Relaxed structures from a DFT study of the gas-phase ligand exchange Ta(CH3)3Cl2 + SiH3N(CH3)2 → Ta(N(CH3)2)(CH3)2Cl2 + SiH3CH3

They can include metastable forms and fragments. Learned potentials proposed many of the starting structures.

A free molecule (4 C, 2 Cl, 12 H, 1 N and 1 Ta atoms, singlet), relaxed in ωB97X-D3(BJ):
20
pbc="F F F"
Ta -0.609 0.117 -0.314
C -1.416 -1.298 -1.719
H -2.375 -0.883 -2.077
H -0.757 -1.428 -2.59
H -1.621 -2.273 -1.251
C -1.735 1.901 0.103
H -2.027 1.96 1.162
H -2.659 1.846 -0.502
H -1.192 2.812 -0.191
C 1.825 -1.424 0.323
H 1.288 -2.074 -0.388
H 1.955 -1.988 1.263
H 2.819 -1.204 -0.106
N 1.075 -0.205 0.548
C 1.656 0.757 1.463
H 0.997 1.637 1.555
H 1.781 0.321 2.469
H 2.636 1.108 1.096
Cl -1.927 -0.95 1.325
Cl 0.285 1.266 -2.168
